At the PBEsol level, V_{Ti}⁰ (site 3 of 3) in Co3 Ti7 (space group P6₃mc, hexagonal) (40 atoms per supercell) shows a density of states within about 0.4 eV of the Fermi level of 1.248 states/eV per atom.
According to optPBE-vdW, Ptᵢ⁰ in Ge4 La3 Pt4 (space group Immm, orthorhombic) (33 atoms per supercell) has a density of states within about 0.4 eV of the Fermi level of 0.584 states/eV per atom.
According to rev-vdW-DF2, Agᵢ⁰ in Ag2 Ca3 Pd7 (space group C2/m, monoclinic) (36 atoms per supercell) has a density of states within about 0.4 eV of the Fermi level of 0.450 states/eV per atom.
At the r²SCAN level, Hᵢ⁰ in Mo1 Ni8 (space group I4/mmm, tetragonal) (27 atoms per supercell) shows a density of states within about 0.4 eV of the Fermi level of 1.138 states/eV per atom.
According to rMS-RPBEl, ordered SrIrSi₂.₅Ge₀.₅ (space group Amm2, orthorhombic) has a density of states within about 0.4 eV of the Fermi level of 0.360 states/eV per atom.
According to HSE06, Ag1 Au4 Ba2 Si3 (space group P4̄m2, tetragonal) has a density of states within about 0.4 eV of the Fermi level of 0.336 states/eV per atom.
According to HSE06+D3(BJ), Se_{S} (next to 2 Hf and 1 Zr) in Hf1 S3 Te3 Zr2 (space group P1, triclinic) (site fraction 1/12) has a density of states within about 0.4 eV of the Fermi level of 0.120 states/eV per atom.
According to HSE06, Ti7AgC8 (space group P4/mmm) (far pair) has a density of states within about 0.4 eV of the Fermi level of 0.172 states/eV per atom.
According to optPBE-vdW, V_{Nb}⁰ in Cu1 Nb1 Pt1 (space group P6̄m2, hexagonal) (36 atoms per supercell) has a density of states within about 0.4 eV of the Fermi level of 0.679 states/eV per atom.
At the r²SCAN level, Bᵢ⁰ in Cr1 Mo1 Pt14 (space group P4/mmm, tetragonal) (32 atoms per supercell) shows a density of states within about 0.4 eV of the Fermi level of 0.974 states/eV per atom, a spin polarisation near the Fermi level of 15.33 %, a net spin moment of the cell of 5.857 μB and a largest spin moment on one atom of 3.112 μB.
At the r²SCAN level, a neutral Mn vacancy in MnNiZn6 (space group P4/mmm) (32-atom cell) shows a density of states within about 0.4 eV of the Fermi level of 0.327 states/eV per atom, a spin polarisation near the Fermi level of -11.58 %, a net spin moment of the cell of 10.02 μB and a largest spin moment on one atom of 3.696 μB.
According to BEEF-vdW, Cᵢ⁰ in Co3 Rh1 (space group P6₃/mmc, hexagonal) (24 atoms per supercell) has a density of states within about 0.4 eV of the Fermi level of 1.043 states/eV per atom, a spin polarisation near the Fermi level of -37.76 % and a largest spin moment on one atom of 1.757 μB.
According to r2SCAN+rVV10, Ta_{Ti} (site 1 of 2) in C3 Mo1 Ti2 (space group Pnma, orthorhombic) (site fraction 1/16) has a density of states within about 0.4 eV of the Fermi level of 0.328 states/eV per atom.
According to HSEsol, In_{Mg} in Bi1 C1 La2 Mg1 (space group P4/mmm, tetragonal) (site fraction 1/6) has a density of states within about 0.4 eV of the Fermi level of 0.335 states/eV per atom.
According to LDA, CuAl2O4 (space group Fd-3m) has a density of states within about 0.4 eV of the Fermi level of 0.536 states/eV per atom, a spin polarisation near the Fermi level of -51.37 % and a largest spin moment on one atom of 0.586 μB.
According to SCAN+rVV10, Hg_{Zn} (next to 1 Rh, 9 Ti and 4 Zn) in Rh1 Ti3 Zn2 (space group P4mm, tetragonal) (site fraction 1/8) has a density of states within about 0.4 eV of the Fermi level of 0.671 states/eV per atom.